Computed values

When the Ti4CrGa3(100) surface (I4/mmm) (6.4 Å thick film) is calculated with r²SCAN, the avg. NN distance r_NN is 2.615 Å, the z_max − z_min of the slab's atomic positions is 4.683 Å and the min. internuclear distance is 2.478 Å. We ran HSE on the AgP3O8(110) surface (C2/m) (8.2 Å thick film) and found that its avg. NN distance r_NN is 1.565 Å, its z_max − z_min of the slab's atomic positions is 6.343 Å and its min. internuclear distance is 1.449 Å.